Calculated properties

B2GP-PLYP-D3(BJ)//ωB97X-D3(BJ) gives the gas-phase ion-pair formation e⁻ + SiH3(OH) → SiH3⁺ + OH⁻ + e⁻ (remark: not checked against measurements) a thermodynamic threshold (T = 0 K) of 11.48 eV. r2SCAN+rVV10 with HSE06 band edges predicts that Ti_Al in cubic AlSb (chemical potentials referenced to the elemental phases) (remark: not checked against measurements) has a ΔHf (EF = E_VBM + Eg/2) of 1.00 eV and an equilibrium charge state for a mid-gap Fermi level of 0.00 e. r2SCAN ΔSCF on HSE06 geometries gives a Si atom (bonded to 4 O at 1.56 to 1.79 Å; 2.8 Å from the defect's centre; 0.4 Å into the amorphous Al2O3 from the interface) at an O vacancy (charge +2; 0.6 Å into the amorphous Al2O3 from the interface) in a stack of a-Al2O3/a-SiO2 stack (remark: atoms' shifts narrowly missed their lab check; one small model of the interface; the frozen core made Si's shifts 12% too large in test molecules) a Si 2p core-level shift relative to the same atom in the defect-free structure of 2.16 eV. r2SCAN+rVV10 gives a slab model of the monoclinic HfO2 (111) surface (P21/c, free-standing, 5 cation layers) (F substituted for O at 2 F per O, 2 O replaced per 49 Å² on each face) (remark: not checked against measurements) a relative change in interlayer spacing from the bulk value for cation layers 1 and 2 (layer 1 at the surface, mean of the two faces) of 0.6 % and a relative change in interlayer spacing from the bulk value for cation layers 2 and 3 (layer 1 at the surface, mean of the two faces) of 0.1 %. harmonic transition-state theory on optB88-vdW//rev-vdW-DF2 gives the reaction cyclo[CCCH(O)CHCH]* + O* → cyclo[CCCCH(O)CH]* + OH* on Ru(10-15) (remark: the same calculation in rev-vdW-DF2 missed its lab check on barriers) a log10 of the forward rate constant in s⁻¹ at 200 °C, per site at unit coverages of -4.4, a log10 of the forward rate constant in s⁻¹ at 300 °C, per site at unit coverages of -1.2, a log10 of the forward rate constant in s⁻¹ at 400 °C, per site at unit coverages of 1.0 and a log₁₀(k_−1/s⁻¹), reverse step, per site with θ = 1 for each reacting adsorbate, T = 300 °C of 2.5. LDA on r2SCAN geometries gives slip by 1/3[-1-123] on the (11-22) plane in Sc in No. 194 (remark: not checked against measurements) a γ_usf, relaxed parallel as well as perpendicular to the slip plane of 677 mJ/m². DFT (r2SCAN) predicts that AuAl in P21/m (r2SCAN structure, axes b < a < c) has a vF (Fermi-surface average) of 11.8 ×10⁵ m/s. unimolecular rate theory on CCSD(T)//PBE0-D3(BJ) gives gaseous ZrBr3 (10 Pa mixed with 100 Pa of N2) (remark: the same calculation in ωB97M-V missed its lab check on main-group rates; a ground state's spin is unsure) a decadic logarithm of the maximum total rate coefficient for single-step unimolecular decomposition in s⁻¹ at 100 °C of -47.3, a decadic logarithm of the maximum total rate coefficient for single-step unimolecular decomposition in s⁻¹ at 200 °C of -34.6, a decadic logarithm of the maximum total rate coefficient for single-step unimolecular decomposition in s⁻¹ at 300 °C of -26.4 and a decadic logarithm of the maximum total rate coefficient for single-step unimolecular decomposition in s⁻¹ at 400 °C of -20.7. hybrid DFT (HSE06) predicts that a-Ga2O3:H_i (number of atoms: 180, sample index: 7, Fermi level: CBM, reference: ½H2) (remark: a learned potential made the glass; not checked against measurements; includes a lasting rearrangement of the glass) has a minimum formation energy across sites in the -1 charge state (O–H configuration with two electrons trapped nearby) of -0.52 eV. HSE06 on r2SCAN geometries gives an O atom (bonded to 4 Zn; 2.97 Å from the defect) at interstitial H (charge +1; as a hydroxyl; nearest metals Zn at 2.4 Å, Zn at 2.6 Å, Zn at 2.6 Å, Zn at 3.0 Å and Ga at 3.0 Å) in amorphous gallium-zinc oxide (1:5 Ga:Zn) (remark: such values missed their lab check; a learned potential made the glass) an electric quadrupole coupling constant C_Q of the O-17 nucleus of -1.72 MHz. DFT (r2SCAN) gives an O atom (neighbours Zn at 2.01 Å (which has 4 O), Ga at 2.09 Å (5 O), In at 2.16 Å (6 O), In at 2.31 Å (6 O); 2.51 Å from the defect) at interstitial H (charge 0; as H on metal; nearest metals Zn at 1.7 Å, Ga at 1.9 Å, In at 2.9 Å, Ga at 3.1 Å and In at 3.1 Å) in amorphous oxide with a metal composition of In:Ga:Zn = 2:2:1 (remark: a learned potential made the glass; the structure isn't a minimum in HSE06; this form is never the stable one in HSE06) an integrated s spin density within the atom's PAW sphere of 0.003 electrons and an on-site p spin magnetisation within the PAW radius of 0.118 electrons. ωB97M-V//r2SCAN+rVV10 gives the reaction InCl3(py)* + pyridine(g) → InCl3(py)2* (py = pyridine) at a top In atom (originally bonded to 5 O) on clean In2O3(111) surface of the bixbyite phase (A = 1.78 nm² per surface cell) (remark: not checked against measurements; a state may be metastable) a reaction energy of the ligand uptake step of -1.22 eV. ωB97X-D3(BJ) predicts that gaseous ZnHBr (name: bromohydridozinc) has an internuclear separation R(Zn–H) of 1.522 angstrom, an internuclear separation R(Zn–Br) of 2.236 angstrom and a bromine–zinc–hydrogen angle of 180 degrees. r2SCAN on r2SCAN+rVV10 geometries predicts that a surface Si atom (bonded to 4 Ni, and to S of the adsorbate; level with the adsorbate-free surface's top heavy atom) beside reacted EtSH (split into C2H5S (on Si) and H (on Si)) on bare, unpassivated NiSi(010) (space group No. 62, Pnma setting, b shortest) (adsorbed at a surface density of 0.89 × 10¹⁴ per cm²) (remark: the thin slab distorts; the surface is metastable, as it has a lower form; other products may be lower) has an initial-state Bader charge of Si (no core hole) of 0.73 e and a final-state Bader charge of Si, including the core-hole charge of -0.09 e. LAK on r2SCAN geometries predicts that a Ga atom (bonded to 4 O at 1.83 to 1.87 Å) (the 3rd highest in coupling of 4 such) in amorphous In-Ga-Zn oxide (In:Ga:Zn = 1:4:1) (defect-free, quenched sample 1) (remark: such values missed their lab check; a learned potential made the glass) has a ⁷¹Ga quadrupole coupling constant (C_Q) of -10.9 MHz. r2SCAN+rVV10 gives Si-doped tetragonal ZrO2 (P42/nmc) with 6.25% of the cation sites substituted (epitaxially strained to the (111) plane of the polar phase at -1% biaxial strain, in its own lowest-energy orientation, single Zr30Si2O64 SQS) (remark: not checked against measurements) a computed energy band gap (counting any defect levels) of 4.59 eV. one-shot HSE06 on r2SCAN+rVV10 orbitals and geometries predicts that a T-phase (P42/nmc) Hf0.5Zr0.5O2 (100) film with 8 layers of metal ions and vacuum on both sides (indexed with a = 3.6 Å, b = 3.6 Å, c = 5.2 Å, alternating Hf/Zr layers, coverage of 4 H2O per 37 Å² surface cell on each side) (remark: not checked against measurements; some molecules are loosely bound and turn easily; sensitive to the arrangement of H; the k-mesh can miss a band edge) has an electron affinity from the bulk CBM, averaged over both surfaces of 2.06 eV. rev-vdW-DF2 gives the Cl-loss step SiH2Cl2* → SiH2Cl* + Cl* on the ScSi(010) slab (Sc/Si-terminated, bulk cell edges c < a < b) (remark: this method missed its lab check; it probably has a faster way to split; no saddle was found on the path) an energy barrier of the proposed pathway from the adsorbed reactant of 0.00 eV and a barrier along the proposed path, relative to the gas-phase reactant of -2.33 eV. transition-state theory on optB88-vdW//r2SCAN+rVV10 predicts that the reaction O-H* + MoOF4 → O-MoF4(OH)* on hydroxylated monoclinic ZrO2(-111), with 4.5 bridging OH per nm² (1.33 nm² cell, gas at 10 Pa) (remark: r2SCAN+rVV10 missed its lab check on sticking probabilities; includes a rearrangement of the surface; other bonds change too; with estimated vibrations) has a log10[k(250 °C)/s⁻¹] for the adsorbed precursor state reacting of -1.3. transition-state theory on rev-vdW-DF2//r2SCAN+rVV10 gives the reaction Ru(C6H6)(chd) → RuC12H14(H)* (in which its Ru-C bond parts, with what it took from the surface in brackets; Ru(C6H6)(chd) = (benzene)(1,3-cyclohexadiene)ruthenium) on Si(100)-(2×1), with one H on each dimer atom (1.18 nm² cell, gas at 10 Pa) (remark: this method missed its lab check on sticking probabilities; a lower path may exist; the product can fall back, so it assumes a further step that takes 1 s; with estimated vibrations) a log₁₀ of the net reaction rate per surface site (s⁻¹) at 150 °C, side reactions ignored of -11.4, a log₁₀ of the net reaction rate per surface site (s⁻¹) at 250 °C, side reactions ignored of -12.1, a log₁₀ of the net reaction rate per surface site (s⁻¹) at 350 °C, side reactions ignored of -12.6 and a log₁₀ of the net reaction rate per surface site (s⁻¹) at 450 °C, side reactions ignored of -12.9. r2SCAN+rVV10 gives vacancy-compensated Dy-doped Pca2₁ HfO2, Dy on 12.5% of cation sites and vacancies on 3.12% of O sites (no applied stress, random alloy modelled by one Hf28Dy4O62 SQS, single-domain, axis convention: 1 the longest axis, 3 parallel to P on the fluorite-referenced branch) (remark: not checked against measurements) a piezoelectric coefficient d33 of -1.2 pm/V, a piezoelectric coefficient d31 of 2.3 pm/V, a piezoelectric coefficient d32 of -3.3 pm/V, a piezoelectric coefficient d15 of 4.6 pm/V, a piezoelectric coefficient d24 of 8.3 pm/V and a substrate-clamped piezoelectric response d33,f along c of -1.69 pm/V. DFT-PBEsol gives the band of the Si-O stretch of OH bonded to Si (mixed with the motion of the slab's own bonds; one mode per cell) at the reacting site before the step O-H* + SiMe3(OEt) → O-SiMe3* + EtOH on amorphous SiO2 with a surface OH density of 4.1 nm⁻² (A_cell = 1.5 nm²) (remark: such values missed their lab check in r2SCAN+rVV10; one small patch, and a learned potential made the glass; less sure, as it couples to atoms that were held) a harmonic frequency of 899 cm⁻¹. ωB97M-V/SMD//B3LYP-D4 gives the aqueous cleavage of the Hf-N bond of Hf(OH)3-NH2 (a cluster model of the oxidised surface of a nitride of Hf) by H2O2 (keeping its O-O bond) (3 further explicit waters, etchant at 1 mol/L, a path on which the metal first binds the new group) (remark: this method missed its lab check; includes the metal's uptake of water; the metal may hold too few waters) an electronic energy of the third intermediate relative to the separated reactants (with the bond whole and a new group other than water on the metal) of -199.3 kJ/mol, an electronic energy change from the isolated reactants to the fourth TS (cleavage of the hafnium–nitrogen bond) of -146.4 kJ mol⁻¹ and an electronic energy of the post-reaction complex with respect to the separated reactants of -181.0 kJ mol⁻¹. DFT (r2SCAN) gives InGaZnO4:Be (R3m, 11.1% substitution on the Zn site, [Be] = 1.4×10²¹ cm⁻³) (Ga/Zn layer-ordered crystal, periodic neutral dopants, pristine r2SCAN cell, no SOC) (remark: not checked against measurements) a number of free charge carriers in the host bands per impurity atom of 0.00.